First-principles data

At the rSCAN level, Hf2TiVO8 (No. 10) (remark: doubtful) shows an electron effective mass of 2.40 electron masses. According to r2SCAN+D3(BJ), orthorhombic dibarium silicate (No. 62) (at 3 gigapascals) has an electron effective mass of 0.66 electron masses. According to DFT-PBEsol, Ga3AlSbPAs2 (No. 6) ((001) biaxial strain, ε∥ = +1.5%, ε⊥ = 0) (remark: doubtful) has an electron effective mass of 0.04 electron masses. According to DFT-PBEsol, an isolated sheet of In2SbBr has an electron effective mass of 0.44 electron masses. At the DFT-PBEsol level, ordered CuCl0.5Br0.5 (No. 156) shows an electron effective mass of 0.16 electron masses. At the PBEsol+D3(BJ) level, Mg2InAl3O8 (No. 8) ((100) plane strained biaxially by -2.4%) shows an electron effective mass of 0.35 electron masses. At the WC level, ordered CsI0.5Br0.5 (No. 225) shows an electron effective mass of 0.28 electron masses. At the WC level, CsKAgInCl6 (No. 129) shows an electron effective mass of 0.26 electron masses. According to DFT-PBEsol, BaSrZr2O6 (No. 25) (-1% axial strain in the [100] direction) has an electron effective mass of 0.60 electron masses. At the WC level, calcium hafnium sulfide (CaHfS3) (No. 156) shows an electron effective mass of 0.85 electron masses. According to DFT-PBE, ordered Hf0.25Zr0.75O2 (No. 6) ((001) plane strained biaxially by +1.2%) (remark: doubtful) has an electron effective mass of 1.71 electron masses. According to DFT-PBEsol, Ba2ZrPbO6 (No. 123) (+2% axial strain in the [001] direction) has an electron effective mass of 0.19 electron masses. Experiment gives SiO2 (amorphous) an electron mass of 0.5 m_e (film, tunnelling effective mass, thermally grown thin oxide, Fowler-Nordheim tunnelling). At the revPBE level, alpha-quartz silicon(IV) oxide ((0001) biaxial strain, ε∥ = +2.4%, ε⊥ = 0) shows an electron effective mass of 0.52 electron masses. According to DFT-PBE, In5S5Cl (No. 11) ((001) plane strained biaxially by +1.5%) (remark: doubtful: the k-points may have missed a band edge, or a crossing of bands) has an electron effective mass of 0.52 electron masses. At the DFT-PBE level, ordered GeS0.5Se1.5 (No. 5) (remark: doubtful) shows an electron effective mass of 1.04 electron masses. At the DFT-PBEsol level, ZrSiC2 (P63mc) shows an electron effective mass of 0.45 electron masses. According to rVV10, SnZn3Se3Te (Pm) has an electron effective mass of 0.27 electron masses. According to WC, ordered Sc0.5In0.5N (No. 123) (-1.5% axial strain in the [001] direction) has an electron effective mass of 0.12 electron masses. At the MS2 level, MgY2Te4 (P-6m2) shows an electron effective mass of 1.01 electron masses. According to LAK, Ba3HfZr2O9 (No. 65) ((001) plane strained biaxially by +3%) has an electron effective mass of 0.54 electron masses. Measurements on TiO2 (anatase, I41/amd) find an electron mass of 1 m_e (smallest effective mass, slightly oxygen-deficient). According to DFT (LDA), rutile (titanium(IV) oxide) (remark: doubtful) has an electron effective mass of 0.78 electron masses. At the rev-vdW-DF2 level, TeMoN3F3 (No. 8) shows an electron effective mass of 0.26 electron masses. At the rev-vdW-DF2 level, Pb2AlTaO6 (No. 123) (remark: doubtful) shows an electron effective mass of 0.43 electron masses. According to DFT-PBE, MgSr2TeO6 (Fm-3m) (on the lattice of MgBa2TeO6) has an electron effective mass of 0.32 electron masses.